Computed values

PBEsol (partly with r²SCAN force constants) + T-matrix and Boltzmann transport gives In on Al's site in wurtzite AlN in P63mc (neutral, 1e20 defects/cm³, averaged over directions) (remark: the same calculation in r2SCAN missed its lab check) a lattice contribution to the thermal conductivity at 200 K of 172 W/mK, a lattice contribution to the thermal conductivity at 400 K of 102 W/mK and a lattice contribution to the thermal conductivity at 600 K of 72.9 W/mK.